Simulation summary

According to PBEsol, Ca2AlTaO6 in P21/c (temperature: 300, grain: 20) has a largest principal value of the PBEsol BTE lattice thermal conductivity tensor at room temperature of 6.53 W/m·K, an orientation-averaged κph at room temperature with all elements monoisotopic, from PBEsol Boltzmann transport of 6.14 W/m·K, a relative contribution of four-phonon processes to the scattering of heat-carrying modes at room temperature, from the Boltzmann transport equation with the PBEsol functional of 6 % and a MFP above which phonons contribute half of κL at room temperature from the Boltzmann transport equation with PBEsol of 36.0 nm.